| Crystal | Case | Method | Shortest O-Ru bond length between adsorbate and surface [Å] |
|---|---|---|---|
| adsorbed O atom on the bare (10-10) surface of ruthenium | adsorbate density 1.09 nm^-2 | vdW-DF2 | 2.02 |